Computed values

| Crystal | Symmetry | Case | Method | Remark | Calculated electronic band gap [eV] | expt. |
|---|---|---|---|---|---|---|
| tungsten rhenium sulfide WReS$_4$ | P$\bar{6}$m2 | - | LDA | - | 0.0 | - |
| chalcopyrite AlCuS$_2$ | I$\bar{4}$2d | shear strain of +6.75% between the [100] and [001] directions | HSE06 | - | 3.1 | unstrained AlCuS2 (chalcopyrite, I-42d): band gap = 3.49 eV |
| Se | C222$_1$ | -3% strain applied along the [010] axis | GW (G0W0@r2SCAN) | - | 1.7 | unstrained Se (P3121): band gap = 1.79 eV |
| molybdenum tin selenide Mo$_{15}$Sn$_2$Se$_{19}$ | R$\bar{3}$c | - | r2SCAN | - | 0.0 | - |
| monoclinic Mn1 O6 Sr2 W1 | No. 14 | - | PBEsol0 | not the ground state | 3.2 | - |
| sinoite (N$_2$OSi$_2$) | - | - | HSE06 | - | 6.6 | - |
| CsF$_3$Ge | R3c | - | HSE06@PBE | - | 5.4 | - |
| intermetallic Hf$_4$Co$_3$Au | Pm | at the lattice parameters of Hf$_4$Pt$_3$Au | HSE06 | - | 0.0 | - |
| intermetallic TiTaCo$_3$Cu | R3m | - | HISS | - | 0.0 | - |
| barium palladium sulfide Ba$_2$PdS | R$\bar{3}$m | - | HSE06 | - | 1.2 | - |
| intermetallic ZrNi$_2$In$_5$ | I4/mmm | +1.5% (001) biaxial strain | r2SCAN | - | 0.0 | - |
| sodium mercury gallium sulfide NaHg$_2$GaS$_4$ | Fmm2 | - | r2SCAN | - | 1.3 | - |